Formula; Space group; System; Theory; Remark; Result
Cu₃GeTe₂; P6₃/mmc, No. 194; on the lattice of Ni3GeTe2; r²SCAN+rVV10; -; "mean NN distance 2.503 Å; avg. 1NN shell distance (Cu site) 2.613 Å"
CaLaSe₂; P4/mmm, No. 123; +1.5% biaxial strain in the (001) plane, other dimensions held; r2SCAN; -; "mean NN distance 3.022 Å; minimum first-shell distance around Ca 3.022 Å; longest Ca bond length in the first coordination shell 3.061 Å"
LaAuZnSb₂; P3m1, No. 156; on the lattice of LaAuZnAs2; r2SCAN; -; "mean NN distance 2.689 Å; avg. 1NN shell distance (Sb site) 2.760 Å"
Zn₂LaBiO₆; R3̄, No. 148; +1.8% shear strain between [11-20] and [1-100]; HSE06; -; "mean NN distance 2.050 Å; minimum first-shell distance around La 2.420 Å; longest La bond length in the first coordination shell 2.439 Å"
TiNbSn₂As₂; P4mm, No. 99; +4.5% biaxial strain in the (001) plane, other dimensions held; r2SCAN; -; "mean NN distance 2.735 Å; minimum first-shell distance around Nb 2.717 Å; longest Nb bond length in the first coordination shell 3.029 Å"
BaCaTe₂; P4/mmm, No. 123; on the lattice of BaSrTe2; r2SCAN; -; "mean NN distance 3.450 Å; mean bond length between the Ca site and its 6 nearest neighbours 3.451 Å"
UFeGa₅; P4/mmm, No. 123; +3% uniaxial strain along [110], other dimensions held; PBEsol; doubtful; "mean NN distance 2.612 Å; minimum first-shell distance around Fe 2.478 Å; longest Fe bond length in the first coordination shell 2.478 Å"
Mg2Hg2S3Se; Cmm2; on the lattice of Mg2Cd2S3Se; PBEsol; -; "mean NN distance 2.478 Å; mean bond length between the Hg site and its 4 nearest neighbours 2.564 Å"
SrAlO₃; Pm3̄m, No. 221; on the lattice of SrFeO3; r2SCAN; -; "mean NN distance 2.074 Å; mean bond length between the Al site and its 6 nearest neighbours 1.915 Å"
EuNiGe₃; I4mm, No. 107; on the lattice of EuPtGe3; PBEsol; -; "mean NN distance 2.557 Å; mean bond length between the Ni site and its 5 nearest neighbours 2.404 Å"
B2 iron monoaluminide; -; +4.5% shear strain between [001] and [110]; PBEsol; -; "mean NN distance 2.412 Å; minimum first-shell distance around Al 2.412 Å; longest Al bond length in the first coordination shell 2.517 Å"
IrRh₃Pt₁₂; Imm2, No. 44; on the lattice of IrRh3Al12; r2SCAN; -; "mean NN distance 2.505 Å; avg. 1NN shell distance (Pt site) 2.717 Å"
Cs2NaGaBr6; Fm-3m; on the lattice of Cs2NaInBr6; PBEsol; -; "mean NN distance 2.873 Å; mean bond length between the Ga site and its 6 nearest neighbours 2.557 Å"
FeC4O4; Ibam; on the lattice of RuC4O4; r²SCAN+rVV10; -; "mean NN distance 1.223 Å; mean bond length between the Fe site and its 4 nearest neighbours 1.797 Å"
Ta₂Ag; Fmmm, No. 69; on the lattice of Ta2Zn; PBEsol; -; "mean NN distance 2.781 Å; mean bond length between the Ag site and its 12 nearest neighbours 2.882 Å"
Sr₃Hg₂P₄; C2/m, No. 12; on the lattice of Sr3Zn2P4; PBEsol; -; "mean NN distance 2.628 Å; mean bond length between the Hg site and its 4 nearest neighbours 2.621 Å"
TiCr3C2N2; C2/m; on the lattice of HfCr3C2N2; r2SCAN; -; "mean NN distance 2.074 Å; mean bond length between the Ti site and its 6 nearest neighbours 2.140 Å"
La₂Mo₄O₁₅; P2₁/c, No. 14; +1% biaxial strain in the (001) plane, other dimensions held; r2SCAN; -; "mean NN distance 1.821 Å; minimum first-shell distance around Mo 1.712 Å; longest Mo bond length in the first coordination shell 1.819 Å"
Zr₂HfS₂Se₄; P3m1, No. 156; +1.5% biaxial strain in the (0001) plane, other dimensions held; r²SCAN+rVV10; -; "mean NN distance 2.640 Å; minimum first-shell distance around Hf 2.564 Å; longest Hf bond length in the first coordination shell 2.689 Å"
In₄PbGe₃Te₄; Pm, No. 6; +2.25% biaxial strain in the (001) plane, other dimensions held; r²SCAN+D3(BJ); -; "mean NN distance 2.712 Å; minimum first-shell distance around Ge 2.508 Å; longest Ge bond length in the first coordination shell 2.788 Å"
Ga₅AlP₂As₄; Pmm2, No. 25; +3.6% shear strain between [010] and [001]; r2SCAN; -; "mean NN distance 2.399 Å; minimum first-shell distance around Ga 2.368 Å; longest Ga bond length in the first coordination shell 2.466 Å"
TiRuSb₂O₈; Amm2, No. 38; on the lattice of TiRuBi2O8; r2SCAN; -; "mean NN distance 1.962 Å; mean bond length between the Sb site and its 6 nearest neighbours 2.306 Å"
scheelite-type LuVO4; I41/a; +1.6% biaxial strain in the (001) plane, other dimensions held; HSE06; -; "mean NN distance 1.828 Å; minimum first-shell distance around Lu 2.365 Å; longest Lu bond length in the first coordination shell 2.372 Å"
Sr₆AgIn; I4/mmm, No. 139; +1.5% uniaxial strain along [110], other dimensions held; r2SCAN; -; "mean NN distance 3.629 Å; minimum first-shell distance around Ag 3.470 Å; longest Ag bond length in the first coordination shell 3.470 Å"